Within DFT (PBE), the (10-10) surface of RhCo2 (P-3m1) (11.3 Å film) is found to have a work function of 4.62 eV.

The (11-20) surface of NaNbSeS (P-6m2) (3.4 Å film) was studied in DFT-LDA (remark: doubtful), where its work function equals 4.21 eV.

Within DFT (PBEsol), the (11-20) surface of hcp Re (P63/mmc) (12.4 Å film) is found to have a work function of 4.59 eV. Experiment gives it a work function of 5.08 eV (single crystal, (11-20) face, clean surface, field emission).

the (11-20) TiCu surface (P-6m2) (t_film = 6.8 Å) was studied in DFT (PBEsol), where its work function equals 3.64 eV.

Within r2SCAN meta-GGA, the (001) W2MoSi6 surface (Immm) (t_film = 14.5 Å) is found to have a work function of 5.01 eV.

the (110) CsCl-type cobalt monosilicide surface (t_film = 9.7 Å) was studied in vdW-DF, where its work function equals 4.74 eV. In experiments on CoSi (P213), the work function is 4.87 eV (polycrystal).

the (010) PtPdSi2 surface (Pmc2_1) (t_film = 6.0 Å) was studied in DFT (PBEsol), where its work function equals 4.94 eV.

the (100) TiPtSi2 surface (Pmn2_1) (t_film = 8.1 Å) was studied in DFT (PBE), where its work function equals 4.40 eV.

Within DFT (PBE), the (100) YFe2Si2 surface (I4/mmm) (t_film = 5.9 Å) (remark: doubtful) is found to have a work function of 4.30 eV.

the (11-20) PdAu surface (R-3m) (t_film = 5.6 Å) was studied in DFT (PBEsol), where its work function equals 5.24 eV.

the (100) LaRhGe3 surface (I4mm) (t_film = 4.5 Å) was studied in DFT (PBE), where its work function equals 4.21 eV.

the (100) Sc2S2Se surface (I-4m2) (t_film = 11.3 Å) was studied in DFT-LDA, where its work function equals 5.86 eV.